compound & symmetry & case & method & remark & result \\
\hline
CdBr3 & C2 & - & DFT-r2SCAN & doubtful: it relaxed to a cell whose proportions differ from the given one's by over 8% & Debye temperature (elastic) 85.91 K \\
niobium chromium carbide (Nb$_3$CrC$_3$) & R3m & -0.75% biaxial strain in the (0001) plane & DFT-r2SCAN & - & cell volume per atom 11.4 Å³/atom \\
ordered Mg$_{0.5}$Zn$_{0.25}$Hg$_{0.25}$Se & Cm & -2% uniaxial strain along [100] & BEEF-vdW & - & cell volume per atom 27.2 Å³/atom \\
ordered BaIn$_{2.5}$Al$_{1.5}$ & P$\bar{4}$m2 & -0.75% biaxial strain in the (001) plane & DFT-r2SCAN & doubtful & near-Fermi-level density of states (DOS, window half-width ≈ 0.2 eV) 0.246 states/eV per atom \\